First-principles data

PtV₂Te₆, chlorine substitutional on tellurium (next to 1 Pt and 2 V) in a sheet, 1 in 18
functional: r²SCAN
lattice constant a: 3.747 Å
b-axis lattice constant: 19.64 Å
thickness excluding van der Waals radii: 3.737 Å
average distance from the dopant site to its 3 nearest neighbors: 2.580 Å
areal strain based on area per atom: 0.093 %